We ran HISS on the (112̄0) face of rhombohedral ordered ScP₀.₅As₀.₅ (R3̄m) (d_slab = 7.5 Å) (remark: doubtful) and found that its electron affinity is 4.11 eV.
When the (311) face of antifluorite Mg₂Si (d_slab = 11.4 Å) is calculated with rSCAN, the electron affinity is 3.62 eV.